At the GGA-PBEsol level, AuP3O8 [C2/m] shows a static relative permittivity of 5.8. According to MEAM (force field), FeNi₅ [Cmmm] has a bulk elastic modulus of 183 GPa.